Simulation summary

Crystal, System, Method, Remark, "Core-level O 1s binding energy (from the vacuum level of the adsorbate-free surface, calibrated to one measured line) [eV]", Core-level O 1s binding-energy shift (relative to the substrate's own line) [eV]
amorphous SiO2 with 4.1 OH per nm², "surface O atom (bonded to H and Si, and to Al of the adsorbate; donating an H bond to O; 0.1 Å below the adsorbate-free surface's top heavy atom) beside intact adsorbed AlHMe2, coverage 0.69 per nm²", PBEsol ΔSCF on r²SCAN+rVV10 geometries, "its lab check passed, but had no case like this; one small patch, and a learned potential made the glass; the surface is metastable, as it has a lower form; at best metastable, as a reacted form is lower", 538.82, 0.66